Q: What does rev-vdW-DF2 give for the tin hafnium oxide SnHfO3 (#148) (biaxial ε∥ = -3%, (0001) plane)?
A: The electron effective mass is 0.98 m_0.

Q: What does MACE-MPA-0 (machine-learned potential) give for the hafnium vanadium titanium silicide HfV2TiSi4 (#160) (remark: without LO-TO splitting)?
A: The highest-frequency Γ mode without LO–TO splitting is 353 cm^-1.